Crystal; Symmetry; Case; measured; Functional; Remark; Result
alpha-Ti3AlC2; -; Au(Al) defect, 25% Au doping; -; PBEsol; -; electronic DOS in a window of about ±0.4 eV centered on the Fermi energy 0.377 states/eV per atom
La2BiTe; R-3m; -; -; PBEsol; -; electronic DOS in a window of about ±0.4 eV centered on the Fermi energy 0.487 states/eV per atom
TaW4Si10; I4/mmm; -; -; v2-sregTM; -; electronic DOS in a window of about ±0.4 eV centered on the Fermi energy 0.172 states/eV per atom
D019 WCo3; P6_3/mmc; Hf(W) defect, 1 in every 6 substituted; -; HSE12; -; "electronic DOS in a window of about ±0.4 eV centered on the Fermi energy 0.335 states/eV per atom; spin polarization P close to the Fermi level 28.32 %"
Y6CSe5; C2/m; Vac(Se)^× defect (site 2 of 3), supercell of 36 atoms; -; HSE06; -; electronic DOS in a window of about ±0.4 eV centered on the Fermi energy 0.371 states/eV per atom
MgAgSn; I4/mmm; Pd(Ag) defect, 1 in every 10 substituted; -; r2SCAN; -; electronic DOS in a window of about ±0.4 eV centered on the Fermi energy 0.329 states/eV per atom
Fr3As; P6_3/mmc; -; -; HSE06; doubtful: the average over energy may be far from the value at the Fermi level itself, and can even change the other way; electronic DOS in a window of about ±0.4 eV centered on the Fermi energy 0.648 states/eV per atom
Cu2CdGeSe2Te2; Fmm2; Br(Te) defect, 1 in every 8 substituted; -; r²SCAN+SOC; -; electronic DOS in a window of about ±0.4 eV centered on the Fermi energy 0.295 states/eV per atom
Cu; -; vanadium on a lattice site, 1 in every 27 substituted; -; r2SCAN; -; "electronic DOS in a window of about ±0.4 eV centered on the Fermi energy 0.363 states/eV per atom; spin polarization P close to the Fermi level 14.57 %; total magnetization of the cell 2.844 μ_B; largest on-site spin moment 2.125 μ_B"
A15 Mo3Si; -; -; Young's modulus = 295 GPa (A15), C11 = 505 GPa (single crystal, nanoindentation), C44 = 130 GPa (single crystal, nanoindentation); r2SCAN; -; "electronic DOS in a window of about ±0.4 eV centered on the Fermi energy 0.462 states/eV per atom; VRH shear modulus G 140.9 GPa; E_Hill 359.1 GPa; second-order elastic constant C11 497.4 GPa; second-order elastic constant C12 148.3 GPa; second-order elastic constant C44 122.1 GPa"
Ba2Mg6Ga3; P31m; -; -; LDA; -; electronic DOS in a window of about ±0.4 eV centered on the Fermi energy 0.670 states/eV per atom
MnCoSi2; P4/mmm; -; -; PBEsol; -; electronic DOS in a window of about ±0.4 eV centered on the Fermi energy 0.378 states/eV per atom